Computed values

HSE06 gives Sn on Ge's site next to interstitial H in zinc-blende SiGe (F-43m) (an ordered alloy, charge 0, spin 1/2, about C3v symmetry, nucleus: Ge with 4 Si at 2.40 Å, 4.04 Å from the atom with the most spin, mean of 3 alike) (remark: this charge is never the stable one; sensitive to the k-mesh; rough, as it's sensitive to the k-mesh; the isotropic part lacks core polarization) a principal HFCC A(⁷³Ge), smallest in magnitude of -2.48 MHz, an intermediate-magnitude principal value of the ⁷³Ge hyperfine tensor of -2.68 MHz and a ⁷³Ge principal hyperfine coupling constant (largest in magnitude) of -7.28 MHz. HSE06 gives Ge on La's site in hexagonal La2O3 (P-3m1) (charge -2, spin 1/2, about C1 symmetry, nucleus: Ge with 2 O at 1.94 to 1.98 Å and 1 La at 3.25 Å, part of the defect and with the most spin) (remark: this charge is never the stable one; the isotropic part lacks core polarization) a principal HFCC A(⁷³Ge), smallest in magnitude of -6.43 MHz, an intermediate-magnitude principal value of the ⁷³Ge hyperfine tensor of 71.6 MHz and a ⁷³Ge principal hyperfine coupling constant (largest in magnitude) of 74.1 MHz. HSE06 predicts that Ge-site Hf in alpha-quartz germanium dioxide (P3_121) (charge +1, spin 1/2, about C1 symmetry, nucleus: Ge with 4 O at 1.71 to 1.85 Å, 1.85 Å from the atom with the most spin) (remark: the isotropic part lacks core polarization) has a principal HFCC A(⁷³Ge), smallest in magnitude of 10.7 MHz, an intermediate-magnitude principal value of the ⁷³Ge hyperfine tensor of 11.2 MHz and a ⁷³Ge principal hyperfine coupling constant (largest in magnitude) of 12.1 MHz. HSE06 gives a substitutional N dopant complexed with a lattice vacancy in alpha-germanium (at the measured lattice, charge -2, spin 1/2, about Cs symmetry, nucleus: Ge with 4 Ge at 2.45 to 2.47 Å, 4.32 Å from the atom with the most spin, mean of 2 alike) (remark: probably depends on the cell's size; sensitive to the k-mesh; the isotropic part lacks core polarization) a principal HFCC A(⁷³Ge), smallest in magnitude of -3.55 MHz, an intermediate-magnitude principal value of the ⁷³Ge hyperfine tensor of -3.64 MHz and a ⁷³Ge principal hyperfine coupling constant (largest in magnitude) of -6.57 MHz.